When Sr2LaInSe4 (P2/m) is calculated with r²SCAN+rVV10, the quadrupole coupling size (In) is 12.8 MHz and the highest NQR line (In) is 2.01 MHz.
When MgZnSeS (P3m1) is calculated with r²SCAN shifted to the HSE06 gap, the refractive index at 589 nm (across c) is 2.32 and the refractive index at 589 nm (along c) is 2.27.
When Y3Zn2Al (P-3m1) is calculated with r²SCAN, the magnetic moment is 0.00 μB/atom.
We ran r²SCAN+rVV10 on C12H12CrO6 (R3c) and found that its electrons per atom (filled shells, O 2p) is 4.3 and its band centre from the valence band top (filled shells, O 2p) is -5.64 eV.
When Sc7Rh2S2 (Imm2) is calculated with r²SCAN, the states at the Fermi level is 0.63 per eV per atom.
When Er2CoAl3 (P6_3/mmc) is calculated with r²SCAN, the net moment without 4f moments is 0.00 μB per formula unit.
We ran r²SCAN+rVV10 on GaSiTe3 (P-31m) and found that its elastic constant (C11) is 92.2 GPa, its elastic constant (C12) is 33.3 GPa, its elastic constant (C13) is 8.9 GPa, its elastic constant (C33) is 30.3 GPa, its elastic constant (C44) is 7.6 GPa and its elastic constant (C15) is 0.3 GPa.
We ran r²SCAN+rVV10 on Y8IrGe3Te4 (R-3m) and found that its plasma frequency is 1.62 eV, its rms Fermi velocity is 2.50 ×10⁵ m/s and its resistivity times mean free path is 50.4 ×10⁻¹⁶ Ω m².
When Au2P2S6 (C2/m) is calculated with r²SCAN+rVV10, the interband ε2 (0.5 eV) is 33, the interband ε2 (0.75 eV) is 19, the interband ε2 (1 eV) is 3.6, the interband ε2 (1.25 eV) is 2.4, the interband ε2 (1.5 eV) is 2.8 and the interband ε2 (2 eV) is 2.6.
We ran r²SCAN on Sc3NiIr2Sn3 (P-62m) and found that its quadrupole coupling size (Ni) is 17.8 MHz, its highest NQR line (Ni) is 8.92 MHz, its field gradient Vzz (Sn) is 12.5 ×10²¹ V/m² and its field gradient's asymmetry (Sn) is 0.67.
We ran r²SCAN on Rh5PtZn6 (Cmmm) and found that its reflectance (450 nm) is 52 %, its reflectance (550 nm) is 51 %, its reflectance (633 nm) is 50 % and its reflectance (650 nm) is 50 %.
We ran r²SCAN on EuFe2As2 (I4/mmm) and found that its field gradient Vzz (Eu) is 3.16 ×10²¹ V/m², its field gradient's asymmetry (Eu) is 0.58, its quadrupole coupling size (Eu) is 69.0 MHz, its highest NQR line (Eu) is 19.6 MHz, its field gradient Vzz (Fe) is -2.77 ×10²¹ V/m² and its field gradient's asymmetry (Fe) is 0.96.
When Sr2Te3O8 (C2/c) is calculated with r²SCAN, the electrons per atom (filled shells, Te 5s) is 1.3, the band centre from the valence band top (filled shells, Te 5s) is -7.75 eV, the electrons per atom (filled shells, Te 5p) is 2.0, the band centre from the valence band top (filled shells, Te 5p) is -3.56 eV, the electrons per atom (filled shells, O 2p) is 5.1 and the band centre from the valence band top (filled shells, O 2p) is -1.91 eV.
When CaZn2P2 (P-3m1) is calculated with r²SCAN, the hole mass (in the ab plane) is 0.31 m_e and the hole mass (along c) is 0.66 m_e.
When ScTi2Nb (P4/mmm) is calculated with r²SCAN, the mean spins with what they induce (Ti) is 1.85 μB.
When CuAlCOCl4 (P-1) is calculated with r²SCAN+rVV10, the formation energy is -1.27 eV/atom.
We ran r²SCAN on SrRh4As12 (Im-3) and found that its plasma frequency is 2.12 eV, its rms Fermi velocity is 2.48 ×10⁵ m/s and its resistivity times mean free path is 29.0 ×10⁻¹⁶ Ω m².
When CaCu9Ge4 (I4/mcm) is calculated with r²SCAN, the formation energy is -0.15 eV/atom.
When HfTaC (Pnma) is calculated with r²SCAN, the mean Bader charge (Hf) is 1.33 e, the mean Bader charge (Ta) is 0.84 e and the mean Bader charge (C) is -2.17 e.
When C12H12O3 (P-1) is calculated with r²SCAN+rVV10, the distance to the next valence band is 0.22 eV.
We ran r²SCAN on CaYPd4Ge2 (P-6m2) and found that its field gradient Vzz (Ca) is -1.73 ×10²¹ V/m², its field gradient's asymmetry (Ca) is 0.00, its quadrupole coupling size (Ca) is 1.71 MHz, its highest NQR line (Ca) is 0.367 MHz, its field gradient Vzz (Y) is -3.60 ×10²¹ V/m² and its field gradient's asymmetry (Y) is 0.00.
We ran r²SCAN on Ba5SrZn6 (Cmmm) and found that its wavelength (dip in reflectance) is 660 nm and its reflectance (dip in reflectance) is 53 %.
We ran r²SCAN+U on BaMnP2O7 (P2_1/c) and found that its elastic constant (C46) is 7.9 GPa.
We ran r²SCAN on Ba3PdGa2 (C2/c) and found that its quadrupole coupling size (Ga) is 30.6 MHz and its highest NQR line (Ga) is 15.5 MHz.
When Sc3AgAl2 (P4/mmm) is calculated with r²SCAN, the mean Bader charge (Sc) is 1.37 e, the mean Bader charge (Ag) is -1.36 e and the mean Bader charge (Al) is -1.37 e.
When Ag2PtF8 (C2/m) is calculated with r²SCAN, the electron density of states mass is 5.9 m_e, the effective density of conduction states at 300 K is 3.6e+20 per cm³, the distance to the next conduction band of its spin is 0.02 eV, the hole mass is 5.9 m_e, the hole density of states mass is 7.5 m_e and the effective density of valence states at 300 K is 5.1e+20 per cm³.
When KInW2O8 (P-3m1) is calculated with r²SCAN, the computed least direct gap is 5.24 eV and the computed band gap with spin-orbit coupling is 5.16 eV.
When Rh2InAl (P4/mmm) is calculated with r²SCAN, the mean Bader basin volume (Rh) is 19.6 Å³, the mean Bader basin volume (In) is 14.9 Å³ and the mean Bader basin volume (Al) is 5.3 Å³.
We ran r²SCAN on Fe2Ni8Al (C2/m) and found that its nearest neighbours (Fe–Ni) is 2.43 Å, its nearest neighbours (Ni–Ni) is 2.44 Å and its nearest neighbours (Ni–Al) is 2.48 Å.
When Ba2Sr4As3O2 (I4/mmm) is calculated with r²SCAN+rVV10, the shear modulus is 23.0 GPa, the Young's modulus is 59.3 GPa, the Poisson ratio is 0.29, the density is 4.73 g/cm³, the hydrostatic bulk modulus is 46.5 GPa and the universal anisotropy index is 0.47.
When Pd3Cu3Zn2 (Pmmm) is calculated with r²SCAN, the plasma frequency is 6.31 eV, the rms Fermi velocity is 9.31 ×10⁵ m/s, the resistivity times mean free path is 12.0 ×10⁻¹⁶ Ω m², the lowest plasma frequency is 5.36 eV, the highest plasma frequency is 7.11 eV and the resistivity times mean free path along best axis is 9.99 ×10⁻¹⁶ Ω m².
We ran r²SCAN on MnRh5Cu2 (I4/mmm) (remark: metallic, and in good metals electrons carry most of the heat) and found that its bulk over shear modulus is 2.27, its longitudinal sound speed is 5.61 km/s, its transverse sound speed is 2.95 km/s, its mean sound speed is 3.30 km/s, its Debye temperature is 416 K and its minimum lattice thermal conductivity is 1.1 W/(m K).